First-principles data

r2SCAN run on SrCaZn2 (P4/mmm) finished: NN Ca–Zn separation = 3.27 Å, NN Sr–Zn separation = 3.27 Å